[r²SCAN ΔSCF] a-GaZnO (Ga:Zn = 1:5), O atom (of a hydroxyl; neighbours Zn at 2.01 Å (which has 4 O), Zn at 2.09 Å (4 O), Zn at 2.18 Å (4 O); H at 0.969 Å; 0.97 Å from the defect) at interstitial H (charge +1; as a hydroxyl; nearest metals Zn at 2.6 Å, Zn at 2.7 Å, Zn at 2.8 Å, Zn at 3.0 Å and Zn at 3.0 Å) (remark: a learned potential made the glass; includes a lasting rearrangement of the glass; without the cell's charged background, about 0.2 eV higher per unit of positive charge): O 1s core-level shift (CLS) from the mean O binding energy in the pristine film = 1.60 eV